First-principles data

Hf2InC MAX phase (P63/mmc) was studied in GGA-PBEsol, where its e-ph-limited resistivity at 300 K, minimised over current direction equals 8.99 μΩ·cm, its maximum-to-minimum directional resistivity ratio equals 4.92, its phonon contribution to the electrical resistivity at 77 K (Ziman formula) equals 1.90 μΩ·cm, its phonon-limited temperature coefficient of resistivity α (300 K) equals 0.38 % per K, its electron momentum relaxation time at 300 K (Drude model) equals 24.2 fs and its ħω_p (PBEsol) equals 4.06 eV.
intermetallic YIn2 (Cmmm) was studied in GGA-PBEsol, where its e-ph-limited resistivity at 300 K, minimised over current direction equals 17.60 μΩ·cm, its maximum-to-minimum directional resistivity ratio equals 1.70, its phonon contribution to the electrical resistivity at 77 K (Ziman formula) equals 4.70 μΩ·cm, its phonon-limited temperature coefficient of resistivity α (300 K) equals 0.35 % per K, its electron momentum relaxation time at 300 K (Drude model) equals 11.0 fs and its ħω_p (PBEsol) equals 4.31 eV.
hafnium gallium antimonide (Hf2GaSb3) (P-4m2) was studied in GGA-PBEsol, where its e-ph-limited resistivity at 300 K, minimised over current direction equals 19.73 μΩ·cm, its maximum-to-minimum directional resistivity ratio equals 4.69, its phonon contribution to the electrical resistivity at 77 K (Ziman formula) equals 4.82 μΩ·cm, its phonon-limited temperature coefficient of resistivity α (300 K) equals 0.352 % per K, its electron momentum relaxation time at 300 K (Drude model) equals 11.1 fs and its ħω_p (PBEsol) equals 4.05 eV.
potassium iridium arsenide (KIr2As2) (I4/mmm) was studied in GGA-PBEsol, where its e-ph-limited resistivity at 300 K, minimised over current direction equals 23.82 μΩ·cm, its maximum-to-minimum directional resistivity ratio equals 4.24, its phonon contribution to the electrical resistivity at 77 K (Ziman formula) equals 5.93 μΩ·cm, its phonon-limited temperature coefficient of resistivity α (300 K) equals 0.35 % per K, its electron momentum relaxation time at 300 K (Drude model) equals 13.1 fs and its ħω_p (PBEsol) equals 3.42 eV.
Within GGA-PBEsol, intermetallic MgIr2Al (Fm-3m) is found to have an e-ph-limited resistivity at 300 K, minimised over current direction of 2.23 μΩ·cm, a maximum-to-minimum directional resistivity ratio of 1.00, a phonon contribution to the electrical resistivity at 77 K (Ziman formula) of 0.36 μΩ·cm, a phonon-limited temperature coefficient of resistivity α (300 K) of 0.37 % per K, an electron momentum relaxation time at 300 K (Drude model) of 42.5 fs and a ħω_p (PBEsol) of 7.18 eV.
BaNiSn3 (I4mm) was studied in r²SCAN, where its e-ph-limited resistivity at 300 K, minimised over current direction equals 18.49 μΩ·cm, its maximum-to-minimum directional resistivity ratio equals 1.44, its phonon contribution to the resistivity at 77 K (Ziman formula, r2SCAN meta-GGA) equals 4.00 μΩ·cm, its temperature coefficient of resistivity (TCR) due to electron-phonon scattering at 300 K, calculated with r2SCAN equals 0.348 % per K, its Drude relaxation time at 300 K (r2SCAN) equals 13.5 fs and its unscreened plasma frequency ωp from the r²SCAN functional equals 4.19 eV.
CsCl-type TiFe was studied in GGA-PBEsol, where its e-ph-limited resistivity at 300 K, minimised over current direction equals 7.10 μΩ·cm, its maximum-to-minimum directional resistivity ratio equals 1.00, its phonon contribution to the electrical resistivity at 77 K (Ziman formula) equals 0.58 μΩ·cm, its phonon-limited temperature coefficient of resistivity α (300 K) equals 0.405 % per K, its electron momentum relaxation time at 300 K (Drude model) equals 47.7 fs and its ħω_p (PBEsol) equals 3.80 eV.
titanium tin carbide (Ti4SnC3) (R-3m) was studied in GGA-PBEsol, where its e-ph-limited resistivity at 300 K, minimised over current direction equals 17.91 μΩ·cm, its maximum-to-minimum directional resistivity ratio equals 1.97, its phonon contribution to the electrical resistivity at 77 K (Ziman formula) equals 1.76 μΩ·cm, its phonon-limited temperature coefficient of resistivity α (300 K) equals 0.46 % per K, its electron momentum relaxation time at 300 K (Drude model) equals 18.2 fs and its ħω_p (PBEsol) equals 3.54 eV.
Within GGA-PBEsol, lanthanum rhodium nitride (LaRhN) (P4/mmm) is found to have an e-ph-limited resistivity at 300 K, minimised over current direction of 4.08 μΩ·cm, a maximum-to-minimum directional resistivity ratio of 10.75 and a ρ(300 K) for 8 nm × 8 nm wire of 5.3 μΩ·cm.
intermetallic LaRuIrBe2 (I-4m2) was studied in GGA-PBEsol, where its e-ph-limited resistivity at 300 K, minimised over current direction equals 53.71 μΩ·cm, its maximum-to-minimum directional resistivity ratio equals 1.32, its phonon contribution to the electrical resistivity at 77 K (Ziman formula) equals 10.27 μΩ·cm, its phonon-limited temperature coefficient of resistivity α (300 K) equals 0.367 % per K, its electron momentum relaxation time at 300 K (Drude model) equals 11.0 fs and its ħω_p (PBEsol) equals 2.76 eV.
lithium palladium hydride (Li4PdH4) (I4/mmm) was studied in GGA-PBEsol, where its e-ph-limited resistivity at 300 K, minimised over current direction equals 16.22 μΩ·cm, its maximum-to-minimum directional resistivity ratio equals 183.73, its phonon contribution to the electrical resistivity at 77 K (Ziman formula) equals 1.87 μΩ·cm, its phonon-limited temperature coefficient of resistivity α (300 K) equals 0.565 % per K, its electron momentum relaxation time at 300 K (Drude model) equals 43.6 fs and its ħω_p (PBEsol) equals 2.15 eV.
magnesium indium nitride (Mg4In3N) (P-3m1) was studied in r²SCAN, where its e-ph-limited resistivity at 300 K, minimised over current direction equals 12.74 μΩ·cm, its maximum-to-minimum directional resistivity ratio equals 10.52, its phonon contribution to the resistivity at 77 K (Ziman formula, r2SCAN meta-GGA) equals 3.72 μΩ·cm, its temperature coefficient of resistivity (TCR) due to electron-phonon scattering at 300 K, calculated with r2SCAN equals 0.349 % per K, its Drude relaxation time at 300 K (r2SCAN) equals 8.6 fs and its unscreened plasma frequency ωp from the r²SCAN functional equals 5.58 eV.
Within GGA-PBEsol, intermetallic Fe2CoRh (Fm-3m) is found to have an e-ph-limited resistivity at 300 K, minimised over current direction of 3.92 μΩ·cm, an average phonon-limited current spin polarization of 94 %, an unsigned mean current spin polarisation with phonon scattering alone of 94 % and a maximum current spin polarization in any direction (electron–phonon scattering only) of 94 %.
scandium lead telluride (Sc2PbTe) (P-6m2) was studied in GGA-PBEsol, where its e-ph-limited resistivity at 300 K, minimised over current direction equals 47.52 μΩ·cm, its maximum-to-minimum directional resistivity ratio equals 1.42, its phonon contribution to the electrical resistivity at 77 K (Ziman formula) equals 8.72 μΩ·cm, its phonon-limited temperature coefficient of resistivity α (300 K) equals 0.36 % per K, its electron momentum relaxation time at 300 K (Drude model) equals 13.9 fs and its ħω_p (PBEsol) equals 2.59 eV.
Within GGA-PBEsol, cesium copper sulfide (CsCu2S2) (I4/mmm) is found to have an e-ph-limited resistivity at 300 K, minimised over current direction of 32.82 μΩ·cm, a maximum-to-minimum directional resistivity ratio of 5.30, a phonon contribution to the electrical resistivity at 77 K (Ziman formula) of 6.75 μΩ·cm, a phonon-limited temperature coefficient of resistivity α (300 K) of 0.37 % per K, an electron momentum relaxation time at 300 K (Drude model) of 18.2 fs and a ħω_p (PBEsol) of 2.45 eV.
Within GGA-PBEsol, intermetallic LaTh2 (I4/mmm) is found to have an e-ph-limited resistivity at 300 K, minimised over current direction of 30.10 μΩ·cm, a maximum-to-minimum directional resistivity ratio of 1.07, a phonon contribution to the electrical resistivity at 77 K (Ziman formula) of 6.95 μΩ·cm, a phonon-limited temperature coefficient of resistivity α (300 K) of 0.339 % per K, an electron momentum relaxation time at 300 K (Drude model) of 4.0 fs and a ħω_p (PBEsol) of 6.28 eV.
lithium yttrium antimonide (LiYSb2) (P4/nmm) was studied in GGA-PBEsol, where its e-ph-limited resistivity at 300 K, minimised over current direction equals 18.20 μΩ·cm, its maximum-to-minimum directional resistivity ratio equals 6.45, its phonon contribution to the electrical resistivity at 77 K (Ziman formula) equals 4.49 μΩ·cm, its phonon-limited temperature coefficient of resistivity α (300 K) equals 0.36 % per K, its electron momentum relaxation time at 300 K (Drude model) equals 10.9 fs and its ħω_p (PBEsol) equals 4.20 eV.
Within GGA-PBEsol, rhodium indium sulfide (Rh3In2S2) (R-3m) is found to have an e-ph-limited resistivity at 300 K, minimised over current direction of 54.25 μΩ·cm, a maximum-to-minimum directional resistivity ratio of 1.18, a phonon contribution to the electrical resistivity at 77 K (Ziman formula) of 10.24 μΩ·cm, a phonon-limited temperature coefficient of resistivity α (300 K) of 0.36 % per K, an electron momentum relaxation time at 300 K (Drude model) of 8.9 fs and a ħω_p (PBEsol) of 3.03 eV.
LiMgRuGa (F-43m) was studied in GGA-PBEsol, where its e-ph-limited resistivity at 300 K, minimised over current direction equals 9.20 μΩ·cm, its maximum-to-minimum directional resistivity ratio equals 1.00, its phonon contribution to the electrical resistivity at 77 K (Ziman formula) equals 1.55 μΩ·cm, its phonon-limited temperature coefficient of resistivity α (300 K) equals 0.36 % per K, its electron momentum relaxation time at 300 K (Drude model) equals 15.5 fs and its ħω_p (PBEsol) equals 5.87 eV.
Within GGA-PBEsol, strontium rhodium germanide (SrRhGe) (P4/nmm) is found to have an e-ph-limited resistivity at 300 K, minimised over current direction of 23.13 μΩ·cm, a maximum-to-minimum directional resistivity ratio of 1.76, a phonon contribution to the electrical resistivity at 77 K (Ziman formula) of 6.38 μΩ·cm, a phonon-limited temperature coefficient of resistivity α (300 K) of 0.35 % per K, an electron momentum relaxation time at 300 K (Drude model) of 12.0 fs and a ħω_p (PBEsol) of 3.54 eV.
molybdenum diphosphide (MoP2) (Cmc2_1) was studied in GGA-PBEsol, where its e-ph-limited resistivity at 300 K, minimised over current direction equals 29.69 μΩ·cm, its maximum-to-minimum directional resistivity ratio equals 1.96, its phonon contribution to the electrical resistivity at 77 K (Ziman formula) equals 2.92 μΩ·cm, its phonon-limited temperature coefficient of resistivity α (300 K) equals 0.43 % per K, its electron momentum relaxation time at 300 K (Drude model) equals 29.2 fs and its ħω_p (PBEsol) equals 2.02 eV.
Within GGA-PBEsol, barium aluminum germanide (Ba4AlGe3) (Pmm2) is found to have an e-ph-limited resistivity at 300 K, minimised over current direction of 74.82 μΩ·cm, a maximum-to-minimum directional resistivity ratio of 13.04, a phonon contribution to the electrical resistivity at 77 K (Ziman formula) of 31.26 μΩ·cm, a phonon-limited temperature coefficient of resistivity α (300 K) of 0.346 % per K, an electron momentum relaxation time at 300 K (Drude model) of 8.7 fs and a ħω_p (PBEsol) of 1.92 eV.
Within GGA-PBEsol, potassium rhodium phosphide (KRh2P2) (I4/mmm) is found to have an e-ph-limited resistivity at 300 K, minimised over current direction of 13.70 μΩ·cm, a maximum-to-minimum directional resistivity ratio of 10.74, a phonon contribution to the electrical resistivity at 77 K (Ziman formula) of 2.40 μΩ·cm, a phonon-limited temperature coefficient of resistivity α (300 K) of 0.39 % per K, an electron momentum relaxation time at 300 K (Drude model) of 20.3 fs and a ħω_p (PBEsol) of 3.50 eV.
SrRu2As2 (I4/mmm) was studied in GGA-PBEsol, where its e-ph-limited resistivity at 300 K, minimised over current direction equals 26.35 μΩ·cm, its maximum-to-minimum directional resistivity ratio equals 1.80, its phonon contribution to the electrical resistivity at 77 K (Ziman formula) equals 7.22 μΩ·cm, its phonon-limited temperature coefficient of resistivity α (300 K) equals 0.35 % per K, its electron momentum relaxation time at 300 K (Drude model) equals 10.8 fs and its ħω_p (PBEsol) equals 3.47 eV.
Within r²SCAN, nickel indium antimonide (Ni2InSb) (Pmma) is found to have an e-ph-limited resistivity at 300 K, minimised over current direction of 6.33 μΩ·cm, a maximum-to-minimum directional resistivity ratio of 2.25, a phonon contribution to the resistivity at 77 K (Ziman formula, r2SCAN meta-GGA) of 1.62 μΩ·cm, a temperature coefficient of resistivity (TCR) due to electron-phonon scattering at 300 K, calculated with r2SCAN of 0.356 % per K, a Drude relaxation time at 300 K (r2SCAN) of 18.0 fs and an unscreened plasma frequency ωp from the r²SCAN functional of 5.38 eV.
Within GGA-PBEsol, intermetallic Rh2FeGa (Fm-3m) is found to have an e-ph-limited resistivity at 300 K, minimised over current direction of 6.85 μΩ·cm, an average phonon-limited current spin polarization of 97 %, an unsigned mean current spin polarisation with phonon scattering alone of 97 % and a maximum current spin polarization in any direction (electron–phonon scattering only) of 97 %.
hafnium monosilicide (HfSi) (Cmcm) was studied in r²SCAN, where its e-ph-limited resistivity at 300 K, minimised over current direction equals 10.51 μΩ·cm, its maximum-to-minimum directional resistivity ratio equals 1.27, its phonon contribution to the resistivity at 77 K (Ziman formula, r2SCAN meta-GGA) equals 1.57 μΩ·cm, its temperature coefficient of resistivity (TCR) due to electron-phonon scattering at 300 K, calculated with r2SCAN equals 0.39 % per K, its Drude relaxation time at 300 K (r2SCAN) equals 26.8 fs and its unscreened plasma frequency ωp from the r²SCAN functional equals 3.87 eV.
intermetallic ThPd2 (I4/mmm) was studied in r²SCAN, where its e-ph-limited resistivity at 300 K, minimised over current direction equals 7.18 μΩ·cm, its maximum-to-minimum directional resistivity ratio equals 2.37, its phonon contribution to the resistivity at 77 K (Ziman formula, r2SCAN meta-GGA) equals 1.82 μΩ·cm, its temperature coefficient of resistivity (TCR) due to electron-phonon scattering at 300 K, calculated with r2SCAN equals 0.34 % per K, its Drude relaxation time at 300 K (r2SCAN) equals 25.0 fs and its unscreened plasma frequency ωp from the r²SCAN functional equals 4.69 eV.
Within GGA-PBEsol, Sc2AsTe (P63/mmc) is found to have an e-ph-limited resistivity at 300 K, minimised over current direction of 17.69 μΩ·cm, a maximum-to-minimum directional resistivity ratio of 8.48, a phonon contribution to the electrical resistivity at 77 K (Ziman formula) of 3.18 μΩ·cm, a phonon-limited temperature coefficient of resistivity α (300 K) of 0.38 % per K, an electron momentum relaxation time at 300 K (Drude model) of 17.6 fs and a ħω_p (PBEsol) of 3.33 eV.
zirconium niobium thallium carbide (ZrNbTlC) (P-6m2) was studied in GGA-PBEsol, where its e-ph-limited resistivity at 300 K, minimised over current direction equals 30.67 μΩ·cm, its maximum-to-minimum directional resistivity ratio equals 1.74, its phonon contribution to the electrical resistivity at 77 K (Ziman formula) equals 5.15 μΩ·cm, its phonon-limited temperature coefficient of resistivity α (300 K) equals 0.38 % per K, its electron momentum relaxation time at 300 K (Drude model) equals 18.6 fs and its ħω_p (PBEsol) equals 2.71 eV.
Within GGA-PBEsol, BaAu2H2 (P-6m2) is found to have an e-ph-limited resistivity at 300 K, minimised over current direction of 26.38 μΩ·cm, a maximum-to-minimum directional resistivity ratio of 3.06, a phonon contribution to the electrical resistivity at 77 K (Ziman formula) of 7.65 μΩ·cm, a phonon-limited temperature coefficient of resistivity α (300 K) of 0.367 % per K, an electron momentum relaxation time at 300 K (Drude model) of 11.0 fs and a ħω_p (PBEsol) of 3.62 eV.
Zr2CTe (P63/mmc) was studied in GGA-PBEsol, where its e-ph-limited resistivity at 300 K, minimised over current direction equals 13.51 μΩ·cm, its maximum-to-minimum directional resistivity ratio equals 1.36, its phonon contribution to the electrical resistivity at 77 K (Ziman formula) equals 1.47 μΩ·cm, its phonon-limited temperature coefficient of resistivity α (300 K) equals 0.43 % per K, its electron momentum relaxation time at 300 K (Drude model) equals 28.9 fs and its ħω_p (PBEsol) equals 3.38 eV.